Computed values

With r2SCAN+rVV10, we obtain for the (11$\bar{2}$0) surface plane of lithium gold antimonide (Li$_{5}$Au$_{5}$Sb) in P3m1, No. 156 a WF of 3.96 eV.